First-principles data

Formula	Symmetry	Method	ρλ product along the least favorable axis [×10⁻¹⁶ Ω m²]
MgCuIn	Pnma	r2SCAN meta-GGA	17.3
AuMg₃	#185	r2SCAN meta-GGA	20.7
RuMn₂Te₆	#162	r²SCAN+rVV10	60.8
Al₆Cu₂Ni	#71	r2SCAN meta-GGA	9.71